α-cristobalite SiO2(101) with 4.9 single silanols per nm², band of the Hf-O stretch of OH bonded to Hf and Zr (mixed with the skeletal bend at Zr bonded to three Cl and two O; one mode per cell) at the reacting site after the step Hf-O-H* + ZrCl4 → Hf-O-ZrCl3* + HCl (earlier: HfCl4 binds at O-H and loses Cl as HCl, then H2O replaces the grafted group's Cl with OH, releasing HCl (three times)), 1.6 nm² cell | r2SCAN+rVV10 (remark: such values missed their lab check in r2SCAN+rVV10; the product may have lower forms) | ν̃_harm 534 cm⁻¹